First-principles data

1. InAlSe3, As-on-Se substitution (next to 3 Al) in a sheet, doped with 8.33% arsenic: r²SCAN height between the outermost atoms 6.647 Å, mean distance from the doped site to its 3 nearest neighbours 2.414 Å, change in area per atom -1.388 %
2. Li2Nb2Se3S (space group P3m1), (11-20) surface, 6.9 Å film: HSE06 calculated smallest direct gap 0.331 eV
3. (100)-oriented LaNi2Si2 surface (space group P4/nmm), d_slab = 4.0 Å: PBEsol density of states within about 0.2 eV of the Fermi level 0.713 states/eV per atom
4. Na2MoCl2F4 (space group C2/m): PBEsol net magnetic moment 0.2 μB per atom
5. ScPd7Ga2 (space group I4/mmm): PBEsol lowest optical phonon at the zone centre (negative if imaginary) 77.91 cm⁻¹
6. NaTaBr6 (space group C2/m), sheet, 1 ML: r²SCAN (remark: doubtful: it includes the strain energy of another functional's geometry) formation energy -1.4 eV per atom
7. LaNbSi3 (space group P63/mmc), neutral missing Nb atom, simulation box of 30 atoms: HSE06 density of states within about 0.4 eV of the Fermi level 0.332 states/eV per atom
8. (110)-oriented AuInSb surface (space group F-43m), d_slab = 7.1 Å: r²SCAN work function 4.5 eV
9. Ti2VMo5N4 (space group Pmm2): TPSS density of states within about 0.4 eV of the Fermi level 0.557 states/eV per atom
10. Sc3VRu4 (space group P4/mmm), Mg-on-Sc substitution (14-fold site), substituted fraction x = 1/12: optB88-vdW density of states within about 0.4 eV of the Fermi level 0.645 states/eV per atom
11. TiV2MoO10 (space group P4), neutral missing O atom (next to 1 Mo), simulation box of 28 atoms: r²SCAN calculated widest gap near the Fermi level 0.722 eV, calculated gap between filled and empty levels 0.389 eV
12. Al8PAs3Sb4 (space group R3m), Sn-on-Sb substitution (site 1 of 4), doped with 8.33% tin: vdW-DF2 (remark: doubtful) net spin moment of the cell 0.171 μB, largest spin moment on one atom 0.037 μB